Mo2SeS3 [Cm], sheet, 2 layers / PBE+D3(BJ) / cleavage energy Ecl 0.54 J m-2
WMoSe3Te [Pmc2_1], isolated sheet, 1L nanosheet / PET-MAD-S 1.6+D3(BJ) (machine-learned potential) / cleavage energy Ecl 0.43 J m-2
ScSbSe2Te [R3m], isolated sheet, 1L nanosheet / PBE+D3(BJ) / cleavage energy Ecl 0.49 J m-2
ordered Sn0.5Ge0.5Se2 [C2/m], isolated sheet, 1L nanosheet / PBE+D3(BJ) / cleavage energy Ecl 0.37 J m-2